DFT results

hydrogen interstitial in low-density a-InGaZnO₄ with a density of 5.24 g cm⁻³, model 8 (168 atoms/cell) by DD-PBE0 + transition-state theory with r²SCAN prefactors (remark: a learned potential made the glass; the activation energy is too high, to judge by measurements) -> log10 D (cm²/s) at 100 °C, q = +1 -22.7, log10 D (cm²/s) at 200 °C, q = +1 -18.4, log10 D (cm²/s) at 300 °C, q = +1 -15.5, log10 D (cm²/s) at 400 °C, q = +1 -13.5